gaseous SnMe3(SiCl3)⁻, doublet, anion of: trimethyl(trichlorosilyl)tin by ωB97X-D3(BJ) => Hirshfeld spin population on the trichlorosilyl ligand 0.65